Compound; Space group; Method; Result
IrSiSe; No. 14; HSE06; theoretical E_g 1.6 eV
NF3·HF; P-1; the Bethe-Salpeter equation for an X-ray absorption spectrum (on r2SCAN's bands); BSE absorption cross-section at the first N K-edge peak 21.06 Mb